Ba6SrBi3F8 in P4/mmm by PBEsol → enthalpy of formation -2.9 eV atom⁻¹
Na3N in Pnma by r2SCAN → enthalpy of formation 0.2 eV atom⁻¹
cubic Be2 Cu1 Pt1 in #225 by r2SCAN+rVV10 → enthalpy of formation -0.5 eV atom⁻¹
NiPt3H2 in P-3m1 by r2SCAN → enthalpy of formation 0.0 eV atom⁻¹
CsFeAlH6 in P-3m1 by r2SCAN+rVV10 → enthalpy of formation -0.2 eV atom⁻¹
trigonal Be1 Mo1 O4 in #152 by r2SCAN → enthalpy of formation -2.4 eV atom⁻¹
rhombohedral B3 Bi1 C3 Pd1 Sc2 in #146 by r2SCAN → enthalpy of formation -0.5 eV atom⁻¹
tetragonal C6 Na2 Ni1 in #123 by HSE06 → enthalpy of formation 0.8 eV atom⁻¹
monoclinic Al2 O3 in #12 by r2SCAN → enthalpy of formation -3.3 eV atom⁻¹; vs lab value: Al2 O3 (corundum, R-3c): formation enthalpy -1670 kJ/mol (293 K)
DyGaTe in P-3m1 by r2SCAN+rVV10 → enthalpy of formation -1.0 eV atom⁻¹
orthorhombic N1 V3 in #36 by r2SCAN → enthalpy of formation -0.7 eV atom⁻¹
orthorhombic B3 Gd1 O6 in #72 by r2SCAN → enthalpy of formation -2.9 eV atom⁻¹
Ra6Pt2TlBi in Pmn21 by r2SCAN+rVV10 → enthalpy of formation -0.7 eV atom⁻¹
rhombohedral Ge1 In1 Te2 in #166 by r2SCAN+rVV10 → enthalpy of formation -0.2 eV atom⁻¹
orthorhombic Bi2 O7 Ti2 in #46 by r2SCAN → enthalpy of formation -2.4 eV atom⁻¹
triclinic B3 K1 S5 in #1 by r2SCAN+rVV10 → enthalpy of formation -0.7 eV atom⁻¹
orthorhombic ordered Sn₀.₅Ge₀.₅O₂ in #65 by HSE06 → enthalpy of formation -1.6 eV atom⁻¹
Ga2S3 in Cmc21 by r2SCAN → enthalpy of formation -0.8 eV atom⁻¹; vs lab value: Ga2S3 (Cc): formation enthalpy -516.3 kJ/mol (298 K)
monoclinic Cu2 Nb2 O12 Ti3 in #5 by HSE06 → enthalpy of formation -2.6 eV atom⁻¹
tetragonal Be2 Ca1 Pt2 in #139 by LDA → enthalpy of formation -0.7 eV atom⁻¹
orthorhombic Cd1 Te3 Tl1 Y1 in #63 by r2SCAN → enthalpy of formation -1.0 eV atom⁻¹
orthorhombic Mg1 Nb2 O4 in #51 by r2SCAN+rVV10 → enthalpy of formation -2.8 eV atom⁻¹
SrLa2Si2S2 in R-3m by r2SCAN → enthalpy of formation -1.7 eV atom⁻¹
monoclinic Be3 F6 Hg1 in #8 by r2SCAN+rVV10 → enthalpy of formation -3.1 eV atom⁻¹
triclinic Ca2 O8 Pd1 V2 in #2 by r2SCAN+rVV10 → enthalpy of formation -2.7 eV atom⁻¹
cubic Ga12 Mg4 Ni1 in #229 by r2SCAN → enthalpy of formation -0.1 eV atom⁻¹
orthorhombic Ba1 Nb2 O6 in #60 by r2SCAN → enthalpy of formation -3.1 eV atom⁻¹
rhombohedral In3 Na2 Sc1 Te6 in #166 by r2SCAN+rVV10 → enthalpy of formation -0.8 eV atom⁻¹
trigonal Ir2 O6 Y1 in #162 by r2SCAN → enthalpy of formation -1.7 eV atom⁻¹
orthorhombic Li1 O5 V2 in #36 by r2SCAN+U → enthalpy of formation -2.4 eV atom⁻¹
Hf2Co2SnSb in P321 by r2SCAN → enthalpy of formation -0.4 eV atom⁻¹
Re2IrB6 in Cmcm by r2SCAN → enthalpy of formation -0.3 eV atom⁻¹